{"compound": "the reaction CHCHCHCHCH* → CHCHCHCCH* + H* on Si-terminated TaSi2(10-12)", "method": "harmonic transition-state theory on optB88-vdW//rev-vdW-DF2", "remark": "the same calculation in rev-vdW-DF2 missed its lab check on barriers; the surface itself rearranges", "log10 of the forward rate constant in s⁻¹ at 200 °C": 6.2, "log10 of the forward rate constant in s⁻¹ at 300 °C": 7.5, "log10 of the forward rate constant in s⁻¹ at 400 °C": 8.4, "log10 of the reverse rate coefficient in s⁻¹ per surface site at 300 °C, for unit coverages of the reacting species": 5.4}